First-principles data

OsRb2F6 [No. 164], neutral rubidium-site vacancy (V_Rb), 27-site supercell, all Δμ = 0 relative to the elemental phases / r²SCAN (remark: doubtful: the cell's symmetry or starting geometry may have kept it from a lower structure) / ΔEf 3.18 eV
Ni2Co5 (001) surface [No. 12], d_slab = 16.2 Å / PBEsol / magnetization M 1.39 μB per atom
Ti4Ir3 [P-1] / MACE-MPA-0 (machine-learned potential) (remark: doubtful) / bulk elastic modulus 192 GPa
SrIr2As2 [I4/mmm], Si substituting for As, 1 in 10 / BEEF-vdW / N(E) within ~0.4 eV of EF 0.447 states/eV per atom